Q: What does r2SCAN+D3(BJ) give for C18H10S4 (P-1)?
A: The maximum first-shell bond length around sulfur is 1.752 Å.

Task: estimate the PBEsol result for Rh2CuAl4 (I4/mmm, tetragonal).
Answer: DOS near EF (about ±0.2 eV) 0.386 states/eV per atom